Q: What does HSE06 give for WRh<sub>3</sub> [P6<sub>3</sub>/mmc]?
A: The energy of formation is -0.35 eV/atom.

As measured, NaAlH4 (I41/a) has a formation enthalpy of -0.1995 eV/atom (298 K).
Q: What does GAM give for NaAlH<sub>4</sub> [Cmcm]?
A: The energy of formation is 0.08 eV/atom.

Q: What does PBEsol give for CoRuAg [I4mm]?
A: The energy of formation is 0.36 eV/atom.

Task: estimate the MACE-MPA-0 (machine-learned potential) result for Sc<sub>2</sub>InS [R3m].
Answer: energy of formation -1.14 eV/atom

Q: What does r²SCAN give for Ti2H [C2/m]?
A: The energy of formation is -0.23 eV/atom.

Q: What does BEEF-vdW give for LaSc<sub>2</sub>H<sub>3</sub>At<sub>6</sub> [Cm]?
A: The energy of formation is -1.04 eV/atom.

Q: What does rVV10 give for LaAuSTe [R-3m]?
A: The energy of formation is -1.27 eV/atom.

Q: What does r²SCAN give for SrCa<sub>2</sub>Au<sub>3</sub> [P4/mmm]?
A: The energy of formation is -0.80 eV/atom.